Computed values

| crystal | symmetry | functional | remark | result |
|---|---|---|---|---|
| hexagonal ReB2 | - | PBEsol | - | density of electronic states g(E) within roughly 0.2 eV on either side of the Fermi level 0.211 states/eV per atom; direction-averaged Drude plasma frequency 6.109 eV; bare in-plane plasma frequency ω_p,ab 4.545 eV; intraband plasma frequency ω_p (E ∥ c) 8.404 eV; mean ρ_0 × λ over crystal directions 10.86 10⁻¹⁶ Ω m²; basal-plane ρλ 17.32 10⁻¹⁶ Ω m² |
| hexagonal CaAuGe | #189 | r²SCAN | doubtful | density of electronic states g(E) within roughly 0.2 eV on either side of the Fermi level 0.452 states/eV per atom |